Calculated properties

WP (tungsten monophosphide) (P-6m2, No. 187) | DFT-PBE | average DOS within approximately ±0.2 eV of the Fermi level 0.396 states/eV per atom | average vF 6.626 10⁵ m/s
Ba2TiSnO6 (P4/mmm, No. 123), -1% biaxial strain parallel to (110) | DFT (r2SCAN) | ΔE vs. the undeformed cell 3.155 meV atom⁻¹ | mean in-plane stress σ∥ (positive = tensile) -3.492 GPa
KHgCl3 (Pm-3m, No. 221), under 0.5 GPa pressure | DFT-PBE | V/N 29.9 A^3/atom
TaMoSiN (R3m, No. 160), under 1.5 GPa pressure | DFT-PBEsol | unit-cell parameter a 2.873 angstrom | lattice parameter c 21.11 angstrom | theoretical density 10.53 g/cm³ | average distance from each atom to its closest neighbor 2.277 angstrom | mean distance between the tantalum site and the 3 closest atoms 2.173 angstrom